First-principles data

* (10-10) α-quartz SiO2 bearing 7.6 vicinal OH groups per nm², etch step (*O)3Si(OH) + HF(g) + NH3(g) → (*O)3SiF + H2O(g) + NH3(g) (HF replacing OH, with NH3 as the proton's relay), 1.31 nm² supercell: rev-vdW-DF2//r2SCAN+rVV10 (remark: r2SCAN+rVV10 missed its lab check on barriers; a higher saddle may lie on the way; a proton is already shared or passed in the adsorbed state; the saddle covers only a later part of the step) activation barrier relative to the adsorbed reactants 1.26 eV, overall energy barrier (largest increase from any state to a subsequent one, including desorption) 1.84 eV
* hydroxylated monoclinic ZrO2(-111), with 2.3 terminal OH, 2.3 bridging OH and 2.3 H2O per nm², reaction O-H* + WF6 → O-WF5* + HF (first ligand exchange), 1.33 nm² cell: RPBE//r2SCAN+rVV10 (remark: r2SCAN+rVV10 missed its lab check on barriers; a higher saddle may lie on the way; the saddle covers only a later part of the step) energy barrier relative to the adsorbed reactants 0.03 eV, transition-state energy relative to the separated reactants 0.76 eV, overall energy barrier including desorption (largest rise from any state to a subsequent one) 0.76 eV
* H-terminated 4H-SiC(000-1) (one H per surface C atom), etch step (*Si)3CH + CH3(g) → (*Si)3C• + CH4(g) (CH3• taking H), 0.98 nm² supercell: HSE06-D3(BJ)//r2SCAN+rVV10 with a ωB97M-V cluster correction (remark: r2SCAN+rVV10 missed its lab check on barriers; on the hexagonally stacked one of this polytype's two terraces; semilocal DFT tends to lower or remove radicals' barriers) activation barrier relative to the adsorbed reactants 0.47 eV, transition-state energy relative to the separated reactants 0.34 eV, Ea,rev (from adsorbed products) 0.75 eV, overall energy barrier (largest increase from any state to a subsequent one, including desorption) 0.47 eV
* β-Si3N4(0001) with 6.0 NH2 and 6.0 NH per nm², etch step (*N)2(*NH)SiF + HF(g) + NH3(g) → (*N)(*NH)SiF2 + *NH + NH3(g) (HF breaking the Si-N back bond (to *N), with NH3 as the proton's relay), 1.50 nm² cell: ωB97M-V//r2SCAN+rVV10 with a CCSD(T) cluster correction (remark: r2SCAN+rVV10 missed its lab check on barriers; a higher saddle may lie on the way; the saddle covers only a later part of the step) activation barrier relative to the adsorbed state 1.22 eV, transition-state energy relative to the separated reactants 0.24 eV
* amorphous Si:H at 10 at.% H concentration (cell composition H12Si108), reaction Si-H + CH3OH → Si-OCH3 + H2 of one molecule with one Si-H bond, single 1.5 Å Si–H bond, a low-TS choice, attacked Si with r(Si–H) = 1.50 Å and r(Si–Si) = 2.32, 2.36, 2.37 Å, leaving H linked to 1 Si: r2SCAN+rVV10 (remark: barely checked against measurements; a learned potential made the glass; other bonds change too; probably about 0.2 eV too low, to judge by coupled cluster on molecules; includes the molecule's move from another atom, where it may react more easily) ETS − E(lowest state of the molecule beside the bond) 1.55 eV
* adsorbate-free Ta(110), reaction Cl* + H* → HCl (ligand's removal by adsorbed hydrogen; following HCl → Cl* + H*), surface cell area 1.23 nm²: RPBE//r2SCAN+rVV10 (remark: not checked against measurements; no saddle was found) activation energy 2.87 eV
* H/Ge(111) at a coverage of one H on every top-layer Ge atom, etch step (*Ge)SiH2F + HCl(g) → *GeH + SiH2ClF(g) (HCl breaking the last Si-Ge back bond), 1.25 nm² supercell: r2SCAN+rVV10 (remark: this method missed its lab check on barriers) activation barrier relative to the adsorbed reactants 1.11 eV, transition-state energy relative to the separated reactants 0.89 eV, Ea,rev (from adsorbed products) 1.77 eV, overall energy barrier (largest increase from any state to a subsequent one, including desorption) 1.11 eV
* bare Au(111), reaction N2H4 → NHNH2* + H* (dissociative adsorption), 1.16 nm² cell: RPBE//r2SCAN+rVV10 (remark: r2SCAN+rVV10 missed its lab check on barriers) forward activation energy, maximum minimum-to-transition-state rise 1.66 eV, transition-state energy relative to the separated reactants 1.58 eV, Ea,rev (largest minimum-to-saddle rise) -0.04 eV, overall barrier height, largest energy difference between any state and a later, higher one 1.70 eV